1. tetragonal U2Ir2Sn(100) [#127], top layer Sn, then Ir and, on the other side, top layer Ir, then U: r2SCAN mean surface energy 1.42 J/m², mean tensile surface stress averaged over directions 1.2 N/m
2. monoclinic HfZrO4 [#7], Sc–Y defect pair (Sc_{Hf}–Y_{Hf}), an ordered alloy: HSE06 (remark: shallow levels aren't counted) lowest stable charge -2 e
3. 4H-SnS2 [P63mc], Fe on Sn's site: r²SCAN+rVV10 with HSE06 band edges zero phonon line (hole capture at charge -1) 1.44 eV, relaxation energy (hole capture at charge -1) 0.25 eV, mean phonon energy (hole capture at charge -1) 33 meV, lower bound on the Huang Rhys factor (hole capture at charge -1) 7.4, classical barrier to nonradiative capture (hole capture at charge -1) 1.46 eV, emission peak if radiative (hole capture at charge -1) 1.20 eV
4. tetragonal BeO [#136], native Be interstitial, in the growth that favours it most: r²SCAN with HSE06 band edges (remark: further charges may be stable) formation energy with Fermi level in mid gap 3.50 eV
5. Cu2ZnSnS4 [I-42m], Ni on Sn's site: r²SCAN with HSE06 band edges unpaired electrons (charge -1) 3
6. monoclinic Ta2O5 [#8], Ti atom occupying a Ta lattice site, site 2a at 0.48 0 0.45, in the growth that favours it most: r²SCAN with HSE06 band edges formation energy with Fermi level in mid gap 0.31 eV
7. hcp Ni [P63/mmc], (10-11) surface, ending in Ni over Ni: r2SCAN outer atoms move out from slab middle (Ni) -0.05 Å
8. monoclinic CuC4ONH7Cl(110) [#12], top layer O, then H, from the bulk band edges: r²SCAN+rVV10 electron affinity 2.59 eV
9. monoclinic Sr3Al2As4 [#15], As vacancy migration, ion charge: -3, path: the easiest that leads in all three directions: r²SCAN+rVV10 on a learned potential's paths migration barrier in all three directions 2.53 eV
10. orthorhombic Ba2GaSbS5(011) [#62], top layer BaS, then SbS2, from the bulk band edges: r²SCAN+rVV10 ionization potential 4.89 eV
11. monoclinic LuY3O6 [#5], Mg atom occupying a Lu lattice site, site 4c at 0.25 0.28 0.22: r²SCAN with HSE06 band edges transition level above valence band (0/-1) 1.19 eV, transition level below conduction band (0/-1) 4.41 eV
12. orthorhombic Ag2GeTe3(100) [#36], top layer AgTe, then GeTe, from the bulk band edges: HSE06 ionization potential 5.16 eV
13. monoclinic Mg6SeS5 [#12], S antisite on the Se site, in the growth that favours it most: r²SCAN with HSE06 band edges formation energy with Fermi level at valence band top (charge +1) -0.11 eV, formation energy with Fermi level at valence band top (charge 0) -0.02 eV
14. triclinic Ba5In5O12(001) [#2], top layer a half layer of O, then BaInO: r2SCAN outer atoms move out from slab middle (O) -0.35 Å
15. cubic InGa7As8 [#216], native As interstitial: r²SCAN with HSE06 band edges zero phonon line (hole capture at charge 0) 0.75 eV, relaxation energy (hole capture at charge 0) 0.64 eV
16. Sb2S0.75Se2.25 [Pnma], random alloy: r²SCAN+rVV10 volume 27.1 Å³/atom